Calculated properties

With HSE06 ΔSCF on r2SCAN geometries, we obtain for S on O's site next to interstitial Cu in monoclinic HfO2 (P21/c) (charge +1, on the O site with 3 Hf at 2.04 to 2.14 Å, atom: Cu with 4 O at 1.99 to 2.56 Å, 1 S at 2.20 Å and 3 Hf at 2.60 to 2.78 Å, part of the defect) (remark: such values missed their lab check, which had only other elements) a Cu 2p core-level shift with respect to Cu_Hf in the -3 charge state of 3.40 eV.
With r2SCAN ΔSCF, we obtain for N on O's site next to Zn on Cu's site in Cu2O (Pn-3m) (charge 0, atom: Cu with 1 N at 1.82 Å and 1 O at 1.86 Å, 1.8 Å from the defect) (remark: such values missed their lab check, which had only other elements) an EB(Cu 2p) − EB(Cu 2p, perfect crystal) of -0.05 eV, an initial-state term of ΔEB(Cu 2p) (defective minus perfect crystal) of 0.04 eV and a final-state contribution to the Cu 2p core-level shift relative to the perfect crystal of -0.09 eV.